Calculated properties

a-InGaZnO4 (cooling rate 270 K/ps), O atom (bonded to 3 In and 1 Ga; 3.33 Å from the defect) at an O vacancy (charge 0; the missing O was bonded to 1 In and 2 Ga; nearest metals Ga at 1.7 Å, In at 2.0 Å, Ga at 2.1 Å, Ga at 3.0 Å and Zn at 3.3 Å) by r²SCAN (remark: such values missed their lab check; a learned potential made the glass) => ¹⁷O C_Q 2.67 MHz, quadrupolar asymmetry 0.66